DFT results

## Zr₂CN in I4₁/amd
r2SCAN meta-GGA results
formation energy: -1.53 eV/atom

## Nb₂MoO₈ in Cm
r2SCAN meta-GGA results
formation energy: -2.58 eV/atom

## SrN in C2/m
r2SCAN+rVV10 results
formation energy: -0.74 eV/atom

## Zn19Hf11Zr8TaN40 in Cm
r2SCAN meta-GGA results
formation energy: -1.12 eV/atom

## HfTi₅Cr₆C₉ in Cm
r2SCAN meta-GGA results
formation energy: -0.54 eV/atom

## Ti₄TaN₅ in Immm
r2SCAN meta-GGA results
formation energy: -1.78 eV/atom

## Cs2BaZn4Ga4Sb8O32 in P1
r2SCAN meta-GGA results
formation energy: -1.78 eV/atom

## BaSnGe₃O₉ in P6̄c2
r2SCAN meta-GGA results
formation energy: -2.07 eV/atom

## K₂Ir₃Sb₃ in P6₃/mcm
r2SCAN+rVV10 results
formation energy: -0.05 eV/atom

## Hf₉N₈Te₈ in R3̄m
r2SCAN meta-GGA results
formation energy: -1.38 eV/atom

## Rb2Mo3O10 in Pnma
r2SCAN+U+rVV10 results
formation energy: -2.06 eV/atom

## CaAlCrO₄ in P2₁/m
r2SCAN meta-GGA results
formation energy: -3.01 eV/atom

## ThCuAu₈ in Cmcm
r2SCAN meta-GGA results
formation energy: -0.28 eV/atom

## PbTiSnO₆ in P2₁/c
r2SCAN+rVV10 results
formation energy: -2.10 eV/atom

## Ta3InC2S2 in R-3m
r2SCAN meta-GGA results
formation energy: -0.83 eV/atom

## Zr₅ZnSn₃ in Pnma
r2SCAN meta-GGA results
formation energy: -0.53 eV/atom

## ThTiO₄ in I4₁/a
DFT (PBEsol) results
formation energy: -3.51 eV/atom

## W3B4 in P-4m2
r2SCAN meta-GGA results
formation energy: -0.24 eV/atom

## Fe₃CoAl₄ in P4/mmm
r2SCAN meta-GGA results
formation energy: -0.29 eV/atom

## MgAl₂Si₃₄C₃₆ in Cm
r2SCANh results
formation energy: -0.23 eV/atom

## Na3CaBiO5 in C2/m
r2SCAN+rVV10 results
formation energy: -1.94 eV/atom

## Nd8PoO3(AsO4)7F in P1
r2SCAN meta-GGA results
formation energy: -2.52 eV/atom

## Na₂TaAs₂ in Ibam
DFT (PBEsol) results
formation energy: -0.30 eV/atom

## MoAs₂Se in P1̄
r2SCAN meta-GGA results
formation energy: -0.34 eV/atom